| Compound | Space group | Method | net spin moment [Bohr magnetons per atom] |
|---|---|---|---|
| orthorhombic MnFePtGa | No. 44 | DFT-r2SCAN | 0.00 |
| Cs3WH8 | I-42m | DFT-r2SCAN | 0.00 |
| C10H8Br2CuI2N2 | C2/c | r2SCAN+rVV10 | 0.00 |
| TiOF | P2/m | r2SCAN+U | 0.00 |
| monoclinic K$_{2}$PbNpCl$_{8}$ | No. 10 | r2SCAN+U | 0.25 |
| monoclinic La$_{6}$Co$_{2}$C | No. 12 | r2SCAN+rVV10 | 0.05 |
| rhombohedral Tl$_{2}$CdMnBr$_{6}$ | No. 148 | r2SCAN+U+rVV10 | 0.00 |
| monoclinic Ba$_{3}$RhO$_{6}$ | No. 12 | DFT-r2SCAN | 0.00 |